Computed values

At the r²SCAN level, InGaAlAs3 (indium gallium aluminum arsenide) in No. 20 shows a volume per atom of 24.5 Å^3/atom. According to r²SCAN, ScCoC2 (scandium cobalt carbide) in No. 129 has a calculated Eg of 0.00 eV. According to PBEsol, GdIr2Ga2 in I4/mmm (+1% uniaxial strain along [001]) has an average DOS within approximately ±0.2 eV of the Fermi level of 0.548 states/eV per atom, a spin polarisation near the Fermi level of -11.52 %, a maximum spin magnetic moment on a single atom of 7.021 μ_B, a strain energy of 0.825 meV/atom and a uniaxial stress σ (positive in tension) of 1.312 GPa. According to mBJ, AgBiOSe in No. 129 has an electron effective mass m* of 0.26 m_0. At the DD-PBE0 level, Ag6AsPS8 in No. 6 (-2.4% strain along the [100] axis, no transverse cell relaxation) shows a calculated Eg of 1.82 eV. According to PBEsol, MgScInSi (magnesium scandium indium silicide) in No. 47 has a heat of formation of -0.35 eV/atom. At the HSE06 level, In2O3 in Pbcn (+4.5% biaxial strain in the (001) plane, other dimensions held) shows a calculated Eg of 1.82 eV. Experimentally, unstrained In2O3 (cubic, Ia-3) has a band gap of 2.8 eV. According to r²SCAN, K2SnHfSe4 (potassium tin hafnium selenide) in No. 10 has a minimum distance from Hf to its nearest neighbors of 2.667 angstrom and a largest Hf–ligand distance in the first coordination shell of 2.752 angstrom. According to GFN1-xTB (tight binding), L12 Ni3Si has a volume per atom of 12.7 Å^3/atom. According to PBEsol+DMFT, VPt in P4/mmm (-2% biaxial strain in the (001) plane) has a largest persistent d-electron local moment in the paramagnet of 0.284 μ_B, a highest instantaneous on-site magnetic moment of the d electrons of 1.913 μ_B and a quasiparticle mass enhancement of 1.343. According to PBEsol, Ga2Al2As3Bi in No. 35 has a bulk modulus of 61 GPa. According to PBEsol, VGaF6 in R-3 (remark: without LO-TO splitting) has a highest-frequency Γ mode without LO–TO splitting of 627 cm-1.